Relaxed structures from a DFT study of W on Hf's site in HfZrO4 (P-1)

They can include metastable forms and reference structures, such as a clean host or a free molecule. Learned potentials proposed many of the starting structures, and made any amorphous part.

A periodic cell (Hf11O48WZr12, charge -4), relaxed in r2SCAN with forces of up to 0.29 eV/Å left:
72
Lattice="-6.0065 5.1987 -5.2178 -6.0416 -5.2094 -5.2139 -3.3502 0.0228 10.493" pbc="T T T"
O -8.539 -0.825 -7.066
Zr -10.254 0.303 -6.708
Hf -7.331 2.874 -6.296
O -9.031 1.771 -5.957
O -10.946 -1.225 -5.313
O -6.65 -3.91 -5.193
O -6.267 1.259 -5.101
O -11.342 1.355 -4.997
O -8.142 -1.664 -4.486
O -8.071 3.537 -4.416
Hf -9.814 -2.789 -4.162
Hf -9.753 2.426 -4.066
Zr -6.877 -0.281 -3.678
Zr -12.048 -0.188 -3.639
O -8.57 0.931 -3.363
O -10.444 -1.329 -2.739
O -5.273 3.85 -2.709
O -5.417 -1.328 -2.631
O -5.836 1.379 -2.491
O -10.87 1.367 -2.442
O -5.988 -3.972 -2.254
O -12.842 -1.078 -1.923
O -7.731 -0.959 -1.816
O -2.527 -0.846 -1.782
O -7.676 4.283 -1.846
Zr -4.265 0.215 -1.527
Zr -9.343 0.262 -1.466
Zr -14.443 0.344 -1.326
Hf -6.463 -2.384 -1.056
Hf -6.439 2.88 -1.099
O -3.122 1.822 -0.877
O -8.077 1.715 -0.754
O -8.194 -3.503 -0.702
O -12.649 0.994 -0.488
O -10.09 -1.264 -0.127
O -4.899 -1.247 -0.077
O -5.369 1.314 0.134
O -10.313 1.308 0.215
O -7.25 3.615 0.725
O -12.38 -1.739 0.832
O -7.28 -1.636 0.79
Hf -8.975 -2.797 1.139
Hf -8.898 2.459 1.139
Zr -6.023 -0.203 1.545
Zr -11.299 -0.109 1.493
Zr -0.783 -0.103 1.515
O -2.619 0.961 1.829
O -12.951 0.972 1.944
O -7.701 0.992 1.874
O -7.665 -4.135 1.958
O -9.591 -1.273 2.476
O -4.439 -1.296 2.484
O -9.605 3.876 2.528
O -10.144 -3.803 2.662
O -4.934 1.383 2.739
O -10.059 1.404 2.8
O -6.767 -0.857 3.413
Zr -3.356 0.224 3.708
Zr -8.509 0.254 3.728
Hf -10.675 -2.357 4.113
Hf -5.582 2.825 4.136
Hf -5.734 -2.444 4.256
O -7.275 1.7 4.494
O -4.007 -1.271 5.117
O -9.108 -1.245 5.142
O -9.099 3.901 5.171
O -4.49 1.275 5.335
W -8.022 -3.011 5.749
O -6.297 -1.797 6.114
Hf -8.056 2.402 6.356
Zr -5.156 -0.241 6.754
O -6.913 0.853 7.038

A periodic cell (Hf11O48WZr12, charge -3, atomic moments summing to 0.9 μB), relaxed in r2SCAN with forces of up to 0.24 eV/Å left:
72
Lattice="-6.0065 5.1987 -5.2178 -6.0416 -5.2094 -5.2139 -3.3502 0.0228 10.493" pbc="T T T"
O -8.552 -0.841 -7.072
Zr -10.271 0.298 -6.717
Hf -7.328 2.868 -6.294
O -9.038 1.764 -5.974
O -10.938 -1.24 -5.32
O -6.494 -3.913 -5.105
O -6.26 1.275 -5.103
O -11.354 1.338 -5.014
O -8.14 -1.678 -4.481
O -8.09 3.521 -4.415
Hf -9.817 -2.797 -4.153
Hf -9.777 2.411 -4.074
Zr -6.883 -0.277 -3.681
Zr -12.041 -0.203 -3.649
O -8.579 0.926 -3.371
O -5.393 -1.359 -2.675
O -10.448 -1.338 -2.736
O -5.305 3.838 -2.711
O -5.829 1.36 -2.488
O -10.885 1.356 -2.448
O -6.004 -3.998 -2.274
O -12.844 -1.056 -1.913
O -7.714 -0.953 -1.823
O -2.509 -0.846 -1.778
O -7.698 4.262 -1.833
Zr -4.258 0.202 -1.53
Zr -9.343 0.262 -1.473
Hf -6.468 -2.397 -1.078
Hf -6.441 2.859 -1.092
O -3.078 1.786 -0.852
O -8.202 -3.499 -0.714
O -8.083 1.704 -0.748
O -12.697 1.013 -0.494
O -10.09 -1.251 -0.122
O -4.907 -1.26 -0.093
O -5.357 1.307 0.13
O -10.339 1.32 0.208
O -7.241 3.596 0.732
O -12.385 -1.726 0.827
O -7.279 -1.646 0.782
Hf -8.97 -2.777 1.133
Hf -8.9 2.458 1.136
Zr -6.025 -0.209 1.539
Zr -0.848 -0.159 1.543
Zr -11.291 -0.115 1.489
O -2.635 0.928 1.822
O -7.69 -4.158 1.947
O -12.983 0.978 1.91
O -7.707 0.985 1.867
O -9.61 -1.271 2.481
O -4.455 -1.312 2.487
O -9.576 3.891 2.539
O -10.128 -3.796 2.704
O -4.939 1.377 2.746
O -10.069 1.414 2.788
O -6.777 -0.864 3.408
Zr -3.37 0.223 3.721
Zr -8.505 0.267 3.715
Zr -8.431 -4.838 3.85
Hf -10.692 -2.354 4.127
Hf -5.584 2.831 4.136
Hf -5.714 -2.434 4.252
O -7.276 1.709 4.491
O -3.996 -1.263 5.124
O -9.127 -1.233 5.128
O -9.1 3.952 5.184
O -4.486 1.295 5.354
W -7.953 -2.888 5.792
O -6.284 -1.725 6.109
Hf -8.049 2.399 6.357
Zr -5.123 -0.207 6.772
O -6.889 0.877 7.053

A periodic cell (Hf11O48WZr12, charge -3, atomic moments summing to 1 μB), relaxed in r2SCAN with forces of up to 0.20 eV/Å left:
72
Lattice="-6.0065 5.1987 -5.2178 -6.0416 -5.2094 -5.2139 -3.3502 0.0228 10.493" pbc="T T T"
O -8.534 -0.833 -7.053
Zr -10.262 0.28 -6.761
Hf -7.343 -2.394 -6.348
Hf -7.33 2.856 -6.309
O -9.047 1.758 -6.006
O -10.952 -1.224 -5.328
O -6.697 -3.935 -5.133
O -6.262 1.266 -5.112
O -11.362 1.334 -5.04
O -8.157 -1.68 -4.463
O -8.089 3.511 -4.427
Hf -9.837 -2.79 -4.161
Hf -9.763 2.398 -4.111
Zr -6.884 -0.273 -3.687
Zr -12.076 -0.182 -3.643
O -8.581 0.917 -3.39
O -10.463 -1.333 -2.731
O -5.407 -1.337 -2.654
O -5.282 3.847 -2.717
O -10.858 1.382 -2.475
O -5.842 1.38 -2.496
O -5.955 -3.942 -2.341
O -12.813 -0.951 -1.826
O -7.707 -0.931 -1.806
O -2.537 -0.865 -1.804
O -7.663 4.298 -1.812
Zr -9.343 0.244 -1.488
Zr -4.269 0.215 -1.539
Hf -6.448 -2.381 -1.077
Hf -6.442 2.861 -1.088
O -3.138 1.815 -0.872
O -8.195 -3.459 -0.753
O -12.86 1.452 -0.815
O -8.12 1.73 -0.761
O -10.074 -1.255 -0.112
O -4.893 -1.252 -0.079
O -5.39 1.298 0.128
O -10.391 1.313 0.181
O -12.365 -1.742 0.835
O -7.261 -1.661 0.791
O -7.214 3.534 0.793
Hf -8.976 -2.799 1.121
Hf -8.902 2.426 1.146
Zr -11.223 -0.16 1.539
Zr -6.027 -0.213 1.532
Zr -0.826 -0.153 1.522
O -12.918 0.907 1.811
O -2.654 0.931 1.818
O -7.744 -4.203 1.868
O -7.719 0.937 1.858
O -9.572 -1.308 2.502
O -4.429 -1.316 2.505
O -9.614 3.849 2.529
O -10.16 -3.813 2.687
O -4.959 1.379 2.739
O -10.049 1.375 2.789
O -6.774 -0.918 3.422
Zr -8.496 0.24 3.74
Zr -3.335 0.274 3.705
Zr -8.518 -4.821 3.88
Hf -5.59 2.847 4.137
Hf -5.5 -2.332 4.174
O -7.281 1.721 4.464
O -3.933 -1.243 5.133
O -9.138 -1.234 5.151
O -9.112 3.909 5.17
O -4.487 1.285 5.334
W -8.092 -2.989 5.804
O -6.313 -1.742 5.999
Hf -8.052 2.411 6.348
Zr -5.163 -0.235 6.759
O -6.913 0.861 7.029

A periodic cell (Hf11O48WZr12, charge -3, atomic moments summing to 1 μB), relaxed in r2SCAN with forces of up to 0.20 eV/Å left:
72
Lattice="-6.0065 5.1987 -5.2178 -6.0416 -5.2094 -5.2139 -3.3502 0.0228 10.493" pbc="T T T"
O -8.491 -0.822 -7.003
Zr -10.241 0.253 -6.752
Hf -7.353 -2.404 -6.333
Hf -7.312 2.82 -6.292
O -9.039 1.747 -6.007
O -10.927 -1.235 -5.303
O -6.732 -4.01 -5.189
O -6.232 1.199 -5.098
O -11.359 1.304 -5.071
O -8.124 -1.715 -4.421
O -8.047 3.452 -4.387
Hf -9.817 -2.805 -4.132
Hf -9.747 2.384 -4.1
Zr -6.855 -0.297 -3.669
Zr -12.056 -0.196 -3.636
O -8.579 0.875 -3.391
O -10.444 -1.352 -2.704
O -5.236 3.859 -2.695
O -5.838 -3.818 -2.457
O -5.393 -1.231 -2.548
O -10.871 1.369 -2.479
O -5.824 1.411 -2.486
O -7.7 -0.931 -1.768
O -2.494 -0.857 -1.756
O -12.741 -0.875 -1.733
O -7.578 4.35 -1.747
Zr -9.339 0.228 -1.49
Zr -4.244 0.209 -1.51
Hf -6.414 -2.363 -1.051
Hf -6.42 2.845 -1.062
O -3.142 1.851 -0.867
O -8.166 -3.444 -0.774
O -8.134 1.748 -0.766
O -10.031 -1.273 -0.08
O -4.85 -1.267 -0.027
O -5.373 1.278 0.145
O -10.426 1.285 0.166
O -12.305 -1.802 0.891
O -7.205 -1.714 0.852
O -7.163 3.45 0.871
Hf -8.942 -2.833 1.121
Hf -8.893 2.396 1.158
Zr -0.789 -0.165 1.524
Zr -11.149 -0.204 1.566
Zr -5.996 -0.216 1.57
O -7.766 -4.316 1.796
O -12.858 0.815 1.8
O -7.732 0.872 1.848
O -2.639 0.902 1.823
O -9.523 -1.348 2.539
O -4.384 -1.339 2.544
O -9.59 3.814 2.556
O -10.108 -3.814 2.704
O -10.026 1.343 2.798
O -4.934 1.377 2.753
O -6.681 -0.822 3.498
Zr -3.305 0.259 3.725
Zr -8.461 0.193 3.777
Zr -8.52 -4.885 3.865
O -7.061 -3.478 4.233
Hf -5.484 -2.339 4.201
Hf -5.565 2.83 4.169
O -7.283 1.751 4.456
O -9.104 -1.346 5.164
O -3.895 -1.25 5.168
O -9.093 3.844 5.178
O -4.463 1.265 5.341
W -8.153 -3.211 5.934
O -6.259 -1.819 6.073
Hf -8.027 2.402 6.368
Zr -5.158 -0.276 6.777
O -6.896 0.828 7.036

A periodic cell (Hf23O96WZr24, charge -4), relaxed in r2SCAN with forces of up to 0.10 eV/Å left:
144
Lattice="4.2063 -10.4216 -5.2528 -4.2767 -10.3946 5.2606 -6.9153 -0.0147 -10.4522" pbc="T T T"
Zr -3.51 -10.577 -14.174
O -2.664 -9.199 -12.767
O -4.374 -11.357 -12.28
O -4.399 -6.171 -12.296
Zr -0.946 -10.146 -11.992
Hf -3.16 -12.8 -11.567
Hf -3.135 -7.616 -11.563
O -4.875 -13.894 -11.256
O -4.881 -8.694 -11.233
O -4.814 -3.575 -11.215
O -6.681 -16.882 -10.554
O -6.736 -11.706 -10.578
O -1.606 -11.703 -10.576
O -6.723 -6.51 -10.584
O -6.671 -1.347 -10.55
O -2.022 -9.12 -10.29
W -5.599 -18.659 -9.976
O -3.917 -12.154 -9.656
O -3.906 -6.93 -9.661
Hf -5.633 -13.241 -9.369
Hf -5.627 -8.033 -9.356
Hf -0.463 -8.029 -9.363
Hf -5.611 -2.833 -9.364
Zr -2.768 -15.911 -8.971
Zr -7.83 -15.896 -8.906
Zr -7.865 -10.655 -8.901
Zr -2.702 -10.643 -8.945
Zr -7.831 -5.448 -8.93
Zr -2.705 -5.436 -8.944
O -4.483 -14.772 -8.677
O 0.686 -9.556 -8.683
O -4.397 -9.511 -8.655
O -4.42 -4.333 -8.638
O -6.235 -11.759 -7.982
O -1.128 -11.78 -7.976
O -1.107 -6.554 -7.964
O -6.237 -6.541 -7.994
O -6.355 -16.943 -7.854
O -6.199 -1.385 -7.927
O -6.769 -14.253 -7.724
O -1.636 -14.263 -7.74
O -6.694 -9.076 -7.743
O -1.599 -9.052 -7.715
O -6.744 -3.855 -7.72
O -8.65 -11.523 -7.174
O 1.671 -11.299 -7.061
O -3.441 -16.481 -7.004
O -3.426 -11.29 -7.036
O -8.553 -6.062 -7.032
O -3.414 -6.085 -7.025
Zr -5.209 -15.442 -6.755
Zr -0.017 -10.172 -6.755
Zr -5.149 -10.166 -6.74
Zr -5.183 -5.019 -6.742
Hf -2.281 -18.001 -6.318
Hf -7.42 -12.809 -6.327
Hf -2.278 -12.809 -6.329
Hf -2.222 -7.58 -6.318
Hf -7.535 -7.685 -6.227
O -4.002 -13.865 -6.052
O 1.113 -8.618 -6.095
O -3.985 -19.067 -5.982
O -3.893 -8.678 -6.037
O -3.965 -3.477 -6.043
O -8.44 -9.446 -5.736
O -0.715 -16.887 -5.357
O -5.866 -11.692 -5.386
O -0.71 -11.679 -5.357
O -0.669 -6.45 -5.357
O -5.834 -16.901 -5.292
O -5.799 -6.502 -5.341
O -6.307 -14.36 -5.1
O -1.172 -14.319 -5.127
O -6.115 -9.131 -5.075
O -1.152 -9.117 -5.102
O -6.285 -3.943 -5.111
O -1.137 -3.908 -5.119
O 2.106 -12.112 -4.467
O 2.116 -6.901 -4.488
O -3.012 -1.728 -4.455
O -3.025 -17.34 -4.407
O -8.178 -12.155 -4.431
O -3.047 -12.122 -4.447
O -2.98 -6.912 -4.437
O -8.09 -7.037 -4.348
Hf -4.779 -13.191 -4.157
Hf 0.428 -13.2 -4.166
Hf 0.442 -8.014 -4.168
Hf -4.717 -2.823 -4.15
Hf -4.698 -7.992 -4.136
Zr -7.104 -10.53 -3.779
Zr -1.84 -15.82 -3.71
Zr -1.825 -10.624 -3.717
Zr -1.791 -5.411 -3.715
O -3.574 -14.697 -3.44
O 1.574 -14.707 -3.44
O -3.522 -9.489 -3.407
O 1.567 -9.506 -3.423
O -3.529 -4.314 -3.429
O -8.763 -9.471 -3.314
O -0.24 -16.934 -2.756
O -5.406 -11.725 -2.765
O -0.239 -6.57 -2.75
O -0.251 -11.756 -2.749
O -5.34 -6.543 -2.716
O -0.807 -19.456 -2.584
O -5.878 -14.229 -2.482
O -0.742 -14.24 -2.508
O -0.746 -9.06 -2.489
O -5.862 -9.022 -2.482
O -0.714 -3.87 -2.493
O -2.558 -16.456 -1.816
O -7.697 -11.26 -1.808
O -2.582 -11.307 -1.844
O -2.547 -6.095 -1.808
Zr -4.274 -15.365 -1.514
Zr 0.841 -15.38 -1.528
Zr -4.313 -10.182 -1.54
Zr 0.871 -10.174 -1.532
Zr -4.265 -4.969 -1.514
Zr 0.87 -4.986 -1.528
Hf -1.313 -18.013 -1.102
Hf -6.545 -12.753 -1.099
Hf -1.383 -12.776 -1.102
Hf -1.373 -7.602 -1.084
Hf -1.327 -2.351 -1.086
O -3.087 -13.87 -0.793
O -3.067 -8.713 -0.756
O -3.054 -3.462 -0.803
O -4.961 -11.672 -0.13
O -0.654 -19.55 0.061
O -0.294 -14.327 0.114
O -5.397 -9.12 0.11
O -0.285 -9.122 0.116
O -0.26 -3.931 0.116
O -2.192 -12.064 0.719
O -2.137 -6.905 0.789
Hf -3.847 -13.207 1.111
Hf -3.824 -8.033 1.138
Zr -6.044 -10.616 1.549
O -2.657 -14.681 1.837
O -2.56 -9.397 1.932
O -4.543 -11.789 2.498
Zr -3.314 -10.082 3.891

A periodic cell (Hf23O96WZr24, charge -3, atomic moments summing to 0.9 μB), relaxed in r2SCAN with forces of up to 0.12 eV/Å left:
144
Lattice="4.2063 -10.4216 -5.2528 -4.2767 -10.3946 5.2606 -6.9153 -0.0147 -10.4522" pbc="T T T"
Zr -3.562 -10.621 -14.147
O -2.673 -9.228 -12.776
O -4.391 -11.371 -12.269
O -4.365 -6.156 -12.288
Zr -0.95 -10.139 -11.999
Hf -3.149 -12.804 -11.559
Hf -3.13 -7.629 -11.576
O -4.858 -13.902 -11.252
O -4.882 -8.693 -11.239
O -4.813 -3.559 -11.223
O -6.695 -16.877 -10.566
O -6.73 -11.704 -10.569
O -1.598 -11.692 -10.58
O -6.714 -6.5 -10.576
O -6.661 -1.304 -10.543
O -2.017 -9.119 -10.296
W -5.519 -18.531 -9.931
O -3.909 -12.149 -9.658
O -3.898 -6.94 -9.666
O -3.858 -17.383 -9.595
Hf -5.623 -13.246 -9.368
Hf -5.618 -8.031 -9.353
Hf -0.458 -8.028 -9.368
Hf -5.6 -2.834 -9.364
Zr -2.718 -15.864 -8.955
Zr -2.7 -5.441 -8.954
Zr -7.822 -15.897 -8.903
Zr -7.842 -10.66 -8.901
Zr -2.699 -10.639 -8.944
Zr -7.818 -5.446 -8.923
O -4.458 -14.758 -8.664
O -4.398 -9.513 -8.65
O 0.699 -9.549 -8.676
O -4.416 -4.334 -8.644
O -6.231 -11.77 -7.973
O -1.12 -11.772 -7.974
O -6.234 -6.553 -7.977
O -1.1 -6.556 -7.97
O -6.324 -16.983 -7.899
O -6.22 -1.388 -7.932
O -6.76 -14.266 -7.722
O -1.621 -14.255 -7.738
O -6.701 -9.079 -7.731
O -1.588 -9.053 -7.715
O -6.733 -3.859 -7.717
O -8.64 -11.501 -7.159
O 1.689 -11.303 -7.057
O -3.423 -16.472 -6.999
O -3.423 -11.289 -7.035
O -8.543 -6.07 -7.032
O -3.403 -6.083 -7.028
Zr -5.194 -15.441 -6.755
Zr -0.011 -10.181 -6.754
Zr -5.146 -10.163 -6.735
Zr -5.166 -5.016 -6.741
Hf -2.275 -17.999 -6.315
Hf -7.411 -12.811 -6.325
Hf -2.276 -12.807 -6.325
Hf -2.22 -7.583 -6.321
Hf -7.51 -7.675 -6.212
O 1.165 -8.657 -6.068
O -3.982 -19.069 -5.99
O -3.997 -13.87 -6.043
O -3.895 -8.677 -6.03
O -3.954 -3.468 -6.046
O -8.495 -9.429 -5.739
O -5.865 -11.683 -5.373
O -0.704 -11.684 -5.356
O -0.655 -6.465 -5.357
O -5.833 -16.904 -5.311
O -0.705 -16.887 -5.346
O -5.771 -6.492 -5.333
O -6.301 -14.354 -5.101
O -1.166 -14.323 -5.122
O -6.134 -9.118 -5.069
O -1.136 -9.118 -5.108
O -6.268 -3.924 -5.108
O -1.131 -3.911 -5.124
O 2.106 -12.12 -4.46
O 2.133 -6.924 -4.473
O -2.996 -1.719 -4.457
O -3.019 -17.342 -4.407
O -8.172 -12.15 -4.428
O -3.038 -12.126 -4.44
O -2.966 -6.918 -4.431
Hf 0.417 -13.206 -4.162
Hf 0.442 -8.018 -4.161
Hf -4.768 -13.197 -4.148
Hf -4.691 -7.988 -4.13
Hf -4.698 -2.807 -4.15
Zr -7.086 -10.539 -3.771
Zr -1.836 -15.825 -3.704
Zr -1.823 -10.624 -3.717
Zr -1.784 -5.409 -3.717
O -3.565 -14.704 -3.43
O 1.578 -14.71 -3.443
O -3.522 -9.493 -3.407
O 1.561 -9.53 -3.425
O -3.522 -4.311 -3.429
O -8.777 -9.451 -3.343
O -5.407 -11.722 -2.761
O -0.242 -16.943 -2.744
O -0.254 -11.759 -2.744
O -0.225 -6.566 -2.748
O -5.322 -6.539 -2.706
O -0.796 -19.457 -2.549
O -5.87 -14.231 -2.483
O -0.735 -14.243 -2.507
O -0.739 -9.054 -2.49
O -5.861 -9.021 -2.479
O -0.704 -3.852 -2.495
O -2.546 -16.477 -1.799
O -7.705 -11.256 -1.821
O -2.571 -11.3 -1.832
O -2.528 -6.082 -1.8
Zr -4.271 -15.371 -1.51
Zr 0.854 -15.374 -1.535
Zr -4.301 -10.178 -1.531
Zr 0.858 -10.178 -1.519
Zr -4.248 -4.965 -1.506
Zr 0.882 -4.985 -1.532
Hf -1.319 -18.022 -1.092
Hf -6.536 -12.75 -1.104
Hf -1.378 -12.781 -1.094
Hf -1.363 -7.597 -1.079
Hf -1.312 -2.352 -1.081
O -3.082 -13.874 -0.792
O -3.066 -8.697 -0.759
O -3.043 -3.452 -0.802
O -4.951 -11.674 -0.124
O -0.486 -19.549 0.144
O -0.284 -14.332 0.115
O -5.389 -9.117 0.127
O -0.282 -9.122 0.123
O -0.251 -3.92 0.116
O -2.175 -12.074 0.735
O -2.125 -6.912 0.799
Hf -3.837 -13.207 1.111
Hf -3.821 -8.018 1.135
Zr -6.038 -10.616 1.55
O -2.65 -14.693 1.831
O -2.582 -9.426 1.923
O -4.508 -11.764 2.508
Zr -3.308 -10.075 3.841

A periodic cell (Hf11O48WZr12, charge -4), relaxed in r2SCAN with forces of up to 0.19 eV/Å left:
72
Lattice="-6.0065 5.1987 -5.2178 -6.0416 -5.2094 -5.2139 -3.3502 0.0228 10.493" pbc="T T T"
O -8.52 -0.83 -6.981
Zr -10.249 0.276 -6.683
Hf -7.315 2.833 -6.272
O -9.033 1.769 -5.951
O -10.926 -1.256 -5.295
O -6.507 -3.955 -5.249
O -6.235 1.216 -5.085
O -11.339 1.311 -5.005
O -8.107 -1.719 -4.426
O -8.022 3.475 -4.36
Hf -9.795 -2.829 -4.127
Hf -9.744 2.423 -4.053
Zr -6.853 -0.301 -3.66
Zr -12.036 -0.214 -3.669
O -8.607 0.879 -3.367
O -10.428 -1.368 -2.703
O -5.245 3.851 -2.691
O -5.398 -1.292 -2.576
O -5.823 1.388 -2.474
O -10.951 1.341 -2.421
O -5.928 -3.929 -2.297
O -7.69 -0.91 -1.75
O -12.703 -0.829 -1.735
O -2.477 -0.84 -1.74
O -7.595 4.324 -1.739
Zr -9.366 0.235 -1.471
Zr -4.243 0.184 -1.517
Zr -14.476 0.256 -1.474
Hf -6.432 2.831 -1.059
Hf -6.454 -2.389 -1.04
O -3.092 1.812 -0.857
O -8.227 -3.415 -0.774
O -8.132 1.729 -0.764
O -10.036 -1.28 -0.078
O -4.872 -1.28 -0.053
O -5.34 1.256 0.144
O -10.421 1.277 0.188
O -12.325 -1.784 0.893
O -7.189 -1.761 0.904
O -7.131 3.377 0.883
Hf -8.916 2.397 1.141
Hf -8.923 -2.84 1.174
Zr -0.739 -0.115 1.521
O -7.843 -4.512 1.617
Zr -11.234 -0.161 1.565
Zr -5.981 -0.228 1.593
O -7.749 0.843 1.833
O -2.583 0.915 1.815
O -12.891 0.925 1.961
O -9.601 -1.306 2.521
O -4.349 -1.287 2.472
O -9.552 3.828 2.572
O -10.148 -3.827 2.678
O -4.91 1.382 2.741
O -10.029 1.372 2.812
O -6.615 -0.716 3.573
O -7.717 -3.061 3.66
Zr -3.333 0.201 3.741
Zr -8.455 0.212 3.766
Hf -10.68 -2.368 4.144
Hf -5.533 2.819 4.176
Hf -5.809 -2.51 4.318
O -7.302 1.81 4.433
O -9.096 -1.295 5.154
O -3.949 -1.28 5.161
O -9.092 3.867 5.184
O -4.488 1.274 5.334
W -7.886 -3.132 5.797
O -6.25 -1.85 6.218
Hf -8.033 2.408 6.368
Zr -5.135 -0.265 6.756
O -6.913 0.815 7.016

A periodic cell (Hf23O96WZr24, charge -4), relaxed in r2SCAN with forces of up to 0.24 eV/Å left:
144
Lattice="4.2063 -10.4216 -5.2528 -4.2767 -10.3946 5.2606 -6.9153 -0.0147 -10.4522" pbc="T T T"
Zr -3.47 -10.562 -14.198
O -2.609 -9.156 -12.814
O -4.329 -11.314 -12.271
O -4.383 -6.156 -12.271
Zr -0.939 -10.155 -11.975
Hf -3.157 -12.794 -11.564
Hf -3.118 -7.609 -11.558
O -4.897 -13.84 -11.272
O -4.873 -8.679 -11.247
O -6.698 -16.924 -10.563
O -6.724 -11.696 -10.575
O -1.599 -11.696 -10.566
O -6.721 -6.51 -10.592
O -6.672 -1.365 -10.554
O -2.031 -9.125 -10.292
W -5.486 -18.774 -9.948
O -3.886 -6.954 -9.651
O -3.91 -12.156 -9.64
Hf -5.633 -13.243 -9.36
Hf -5.626 -8.015 -9.359
Hf -0.466 -8.026 -9.356
Hf -5.6 -2.818 -9.365
Zr -2.759 -15.918 -8.962
Zr -7.856 -10.641 -8.954
Zr -7.807 -15.92 -8.902
Zr -2.715 -10.64 -8.93
Zr -7.805 -5.446 -8.904
Zr -2.709 -5.437 -8.935
O -4.484 -14.773 -8.674
O 0.67 -9.578 -8.69
O -4.42 -4.341 -8.661
O -4.44 -9.524 -8.649
O -6.237 -11.772 -7.964
O -1.136 -11.778 -7.964
O -6.176 -6.506 -8.043
O -1.112 -6.566 -7.945
O -6.174 -1.362 -7.93
O -6.341 -16.905 -7.807
O -1.634 -14.257 -7.731
O -6.779 -14.241 -7.715
O -6.777 -9.073 -7.721
O -1.611 -9.056 -7.706
O -6.729 -3.826 -7.727
O -3.421 -16.455 -6.968
O -8.534 -11.268 -7.017
O -3.434 -11.276 -7.015
O 1.689 -11.293 -7.043
O -3.414 -6.083 -7.009
O -8.428 -5.931 -6.914
Zr -0.021 -10.189 -6.75
O -9.545 -8.279 -6.833
Zr -5.204 -15.433 -6.744
Zr -5.189 -10.169 -6.742
Zr -5.199 -5.03 -6.737
Hf -2.273 -18.003 -6.308
Hf -7.399 -12.793 -6.31
Hf -2.279 -12.805 -6.315
Hf -2.247 -7.594 -6.302
Hf -7.644 -7.733 -6.169
O 1.111 -8.623 -6.096
O -3.995 -19.054 -5.985
O -9.116 -13.882 -6.019
O -4.005 -13.849 -6.037
O -3.945 -8.68 -6.026
O -3.966 -3.481 -6.037
O -5.841 -11.689 -5.355
O -5.821 -16.894 -5.27
O -0.705 -16.893 -5.331
O -0.704 -11.687 -5.345
O -5.778 -6.496 -5.326
O -0.688 -6.472 -5.345
O -6.314 -14.344 -5.1
O -1.175 -14.325 -5.112
O -6.244 -9.14 -5.1
O -1.159 -9.133 -5.1
O -6.291 -3.935 -5.109
O -1.142 -3.929 -5.116
O 2.129 -6.937 -4.472
O -3.016 -17.358 -4.385
O -8.139 -12.18 -4.391
O -3.025 -12.144 -4.406
O 2.129 -12.137 -4.434
O -2.995 -6.95 -4.402
O -2.997 -1.755 -4.423
O -8.075 -7.059 -4.261
Hf 0.436 -8.024 -4.164
Hf -4.765 -13.201 -4.137
Hf 0.436 -13.211 -4.144
Hf -4.746 -8.006 -4.139
Hf -4.723 -2.831 -4.142
Zr -1.836 -15.823 -3.701
Zr -7.05 -10.574 -3.707
Zr -1.825 -10.627 -3.697
Zr -1.804 -5.425 -3.703
O 1.561 -14.758 -3.445
O -3.586 -14.719 -3.432
O -3.551 -9.533 -3.421
O 1.588 -9.513 -3.447
O -3.54 -4.331 -3.423
O -8.706 -9.503 -3.314
O -0.277 -16.934 -2.738
O -0.241 -11.763 -2.737
O -5.386 -11.744 -2.724
O -5.328 -6.552 -2.693
O -0.24 -6.578 -2.748
O -0.84 -19.459 -2.588
O -5.884 -14.241 -2.476
O -0.732 -14.247 -2.491
O -0.73 -9.058 -2.493
O -5.852 -9.034 -2.479
O -0.716 -3.868 -2.494
O -2.576 -16.459 -1.792
O -2.535 -11.274 -1.76
O -2.518 -6.053 -1.765
O -7.677 -11.255 -1.748
Zr -4.292 -15.38 -1.505
Zr 0.874 -15.409 -1.501
Zr -4.288 -10.173 -1.504
Zr 0.895 -10.178 -1.543
Zr -4.27 -4.974 -1.497
Zr 0.876 -4.991 -1.534
Hf -1.349 -17.998 -1.105
Hf -6.534 -12.776 -1.069
Hf -1.364 -12.81 -1.077
Hf -1.368 -7.6 -1.085
Hf -1.329 -2.369 -1.063
O -3.105 -13.858 -0.806
O -3.113 -8.612 -0.824
O -3.063 -3.453 -0.793
O -4.94 -11.691 -0.096
O -0.546 -19.569 -0.027
O -0.271 -14.362 0.121
O -5.409 -9.128 0.111
O -0.275 -9.126 0.11
O -0.248 -3.951 0.12
O -2.077 -12.24 0.842
O -2.082 -6.977 0.867
Hf -3.834 -13.239 1.12
Hf -3.798 -8.047 1.165
Zr -6.052 -10.623 1.542
O -2.756 -9.732 1.58
O -2.681 -14.761 1.809
O -4.519 -11.801 2.525
Zr -3.365 -10.151 3.725
